DFT-PBEsol predicts that Ta2MoCN2 (Amm2, no. 38) (shear strain of +1.2% between the [001] and [100] directions) has a mean density of states in a window of roughly ±0.2 eV centred on EF of 0.181 states/eV per atom, an elastic strain energy of 0.937 meV/atom and a shearing stress of 2.208 GPa.
PBE+D3(BJ) gives Ag7In3 (P3m1) (+1.6% uniaxial strain along [0001]) a mean density of states in a window of roughly ±0.2 eV centred on EF of 0.341 states/eV per atom.
DFT-r2SCAN gives the Ir-Co-Cu-Al compound IrCoCuAl (F-43m, no. 216) a mean density of states in a window of roughly ±0.2 eV centred on EF of 0.673 states/eV per atom, an average vF of 3.816 10⁵ m/s, a spin polarisation in the vicinity of the Fermi level of -61.75 % and a largest atomic spin magnetic moment of 1.450 μB.
WC gives the Ru-Fe-Pb compound Ru2FePb (Fm-3m, no. 225) (remark: doubtful) a mean density of states in a window of roughly ±0.2 eV centred on EF of 0.559 states/eV per atom and a spin polarisation in the vicinity of the Fermi level of 54.17 %.
DFT (LDA) predicts that ZnGeN2 (Ima2) has a mean density of states in a window of roughly ±0.2 eV centred on EF of 0.025 states/eV per atom.
SCAN gives Cd3PAs (P-6m2) a mean density of states in a window of roughly ±0.2 eV centred on EF of 0.042 states/eV per atom.
MS2 gives La3Tl (Pm-3m) (+2.4% biaxial strain in the (001) plane, other dimensions held) a mean density of states in a window of roughly ±0.2 eV centred on EF of 1.416 states/eV per atom and an average vF of 2.684 10⁵ m/s.
DFT-PBE predicts that platinum iridium nickel silicide (Pt2IrNiSi4) (Pm, no. 6) (+3% axial strain along [001] at fixed cross-section) has a mean density of states in a window of roughly ±0.2 eV centred on EF of 0.277 states/eV per atom, an elastic strain energy of 11.18 meV/atom and an axial stress under uniaxial loading (tensile positive) of 8.027 GPa.
DFT-r2SCAN predicts that a sheet of WNbS3Se (uniaxially strained in-plane by +0.75%, normal to a shortest lattice vector) has a mean density of states in a window of roughly ±0.2 eV centred on EF of 0.469 states/eV per atom.
SCAN gives the Ti-Ir-Pd compound Ti4IrPd3 (P4/mmm, no. 123) a mean density of states in a window of roughly ±0.2 eV centred on EF of 1.175 states/eV per atom.
r2SCAN+rVV10 predicts that 3R-niobium disulfide has a mean density of states in a window of roughly ±0.2 eV centred on EF of 0.840 states/eV per atom and an average vF of 2.473 10⁵ m/s.
DFT-PBEsol predicts that Sr2FeOsO6 (Fm-3m) (+3% biaxial strain in the (111) plane) has a mean density of states in a window of roughly ±0.2 eV centred on EF of 0.730 states/eV per atom, a spin polarisation in the vicinity of the Fermi level of 29.97 % and a largest atomic spin magnetic moment of 3.777 μB.
WC gives PtB (P63/mmc) a mean density of states in a window of roughly ±0.2 eV centred on EF of 0.471 states/eV per atom and an average vF of 5.551 10⁵ m/s.
RPBE predicts that Pd2GeBi (Cm) (at 2.5 GPa) has a mean density of states in a window of roughly ±0.2 eV centred on EF of 0.341 states/eV per atom.
DFT-PBEsol gives a sheet of hafnium titanium selenide (Hf2TiSe6) (uniaxially strained in-plane by +1%, normal to a shortest lattice vector) (remark: doubtful) a mean density of states in a window of roughly ±0.2 eV centred on EF of 0.113 states/eV per atom.
AM05 gives a sheet of CoCrS2Br2 a mean density of states in a window of roughly ±0.2 eV centred on EF of 0.252 states/eV per atom, a spin polarisation in the vicinity of the Fermi level of 22.71 % and a largest atomic spin magnetic moment of 2.714 μB.
DFT (LDA) predicts that zinc telluride (P6_3/mmc, no. 194) has a mean density of states in a window of roughly ±0.2 eV centred on EF of 0.308 states/eV per atom and an average vF of 5.205 10⁵ m/s.
DFT-PBE gives titanium molybdenum nitride (TiMoN2) (P6_3/mmc, no. 194) ((0001) in-plane biaxial strain of -2%) a mean density of states in a window of roughly ±0.2 eV centred on EF of 0.570 states/eV per atom.
DFT-PBE predicts that tantalum molybdenum zirconium silicide (TaMoZr2Si4) (Pmmm, no. 47) (under 2.5 GPa) has a mean density of states in a window of roughly ±0.2 eV centred on EF of 0.658 states/eV per atom.
DFT-PBE gives the Mo-Ru compound MoRu (P-6m2, no. 187) ((0001) in-plane biaxial strain of -0.8%) a mean density of states in a window of roughly ±0.2 eV centred on EF of 0.892 states/eV per atom, an average vF of 5.122 10⁵ m/s and a mean in-plane stress σ∥ (positive = tensile) of -4.645 GPa.
DFT-PBEsol gives the Mg-Al compound MgAl2 (Fd-3m, no. 227) ((001) biaxial strain, ε∥ = +1.5%, ε⊥ = 0) a mean density of states in a window of roughly ±0.2 eV centred on EF of 0.356 states/eV per atom, an elastic strain energy of 3.311 meV/atom and a mean in-plane stress σ∥ (positive = tensile) of 1.972 GPa.
DFT-PBEsol predicts that PtAl3 (Cmmm) has a mean density of states in a window of roughly ±0.2 eV centred on EF of 0.322 states/eV per atom.
PBE+SOC predicts that tetragonal tungsten disilicide ((001) in-plane biaxial strain of -2.4%) has a mean density of states in a window of roughly ±0.2 eV centred on EF of 0.107 states/eV per atom.
LDA (VWN) predicts that tungsten vanadium sulfide (WVS4) (P-6m2, no. 187) has a mean density of states in a window of roughly ±0.2 eV centred on EF of 0.504 states/eV per atom and a largest atomic spin magnetic moment of 0.000 μB.
DFT-PBE predicts that the V-Fe-Sn compound VFe2Sn (Fm-3m, no. 225) (remark: not the ground state) has a mean density of states in a window of roughly ±0.2 eV centred on EF of 1.054 states/eV per atom.
DFT-PBEsol gives the La-Ga compound LaGa2 (P6/mmm, no. 191) (in the LaCu2 lattice) a mean density of states in a window of roughly ±0.2 eV centred on EF of 0.592 states/eV per atom and an average vF of 4.385 10⁵ m/s.
DFT (LDA) gives the Fe-Pt-Ni compound FePtNi2 (Pmm2, no. 25) a mean density of states in a window of roughly ±0.2 eV centred on EF of 0.950 states/eV per atom, a spin polarisation in the vicinity of the Fermi level of -57.29 % and a largest atomic spin magnetic moment of 2.947 μB.
optB86b-vdW gives rhodium silicide (P2_1/c, no. 14) (-2.4% strain applied along the [001] axis) (remark: doubtful: the average over energy may be far from the value at the Fermi level itself, and can even change the other way) a mean density of states in a window of roughly ±0.2 eV centred on EF of 0.084 states/eV per atom.
DFT-r2SCAN predicts that molybdenum germanide (MoGe) (P6/mmm, no. 191) (in the FeGe lattice) has a mean density of states in a window of roughly ±0.2 eV centred on EF of 0.398 states/eV per atom.
DFT (LDA) gives vanadium niobium selenide (VNbSe4) (P-6m2, no. 187) ((0001) in-plane biaxial strain of +0.8%) a mean density of states in a window of roughly ±0.2 eV centred on EF of 0.754 states/eV per atom, a spin polarisation in the vicinity of the Fermi level of -16.40 % and a largest atomic spin magnetic moment of 0.755 μB.
DFT-PBE gives zinc phosphide (ZnP3) (R-3m, no. 166) a mean density of states in a window of roughly ±0.2 eV centred on EF of 0.500 states/eV per atom.
DFT-PBE gives hexagonal yttrium disilicide a mean density of states in a window of roughly ±0.2 eV centred on EF of 0.599 states/eV per atom and an average vF of 6.781 10⁵ m/s.